Task: estimate the DFT-r2SCAN result for SrAuSi3 (space group I4mm).
Answer: heat of formation -0.4 eV per atom

Task: estimate the DFT-r2SCAN result for LuScSi (space group I4/mmm).
Answer: heat of formation -0.7 eV per atom

Q: What does DFT-r2SCAN give for Mo24InSi7 (space group Im-3)?
A: The mass per unit volume is 9.16 g/cm^3, the energy above the convex hull of competing phases is 24 meV/atom, the atomisation energy per atom is 5.59 eV per atom and the density of states at the Fermi level is 0.46 per eV per atom.

Q: What does G₀W₀@r²SCAN (with r²SCAN's spin-orbit coupling added) give for YBiTe3 (space group P21/m)?
A: The theoretical minimum direct band gap (G0W0+SOC) is 1.42 eV and the theoretical G₀W₀+SOC gap difference Eg(direct) − Eg(fundamental) is 0.17 eV.